DFT results

r2SCAN's bands fitted to HSE06's (with spin-orbit coupling) run on As2BaZn2 (space group P-3m1, #164), temperature: 600, bands: hse06, carriers: electrons, doping: 19 finished: HSE06 band gap of the underlying bands, including spin–orbit coupling = 0.85 eV
r²SCAN run on CdPbTe2 (space group I-42d, #122), (114) slab finished: E_surf = 0.2 J/m^2